tantalum tungsten silicide (Ta3WSi8) (No. 5) | PET-OMat-S (machine-learned potential) (remark: doubtful) | ΔEf -0.20 eV per atom